DFT results

HSE06 on r²SCAN+rVV10 geometries predicts that the polar Pca2₁ phase of ZrO2 with 6.25 cat.% Ga and compensating vacancies on 1.56% of O sites ((111) film at +1% biaxial strain, one quasi-random Zr30Ga2O63 cell, uniform polarization reversal through the tetragonal structure) (remark: not checked against measurements; the reversed state isn't stable) has a barrier to the t-phase of 12.7 meV per formula unit.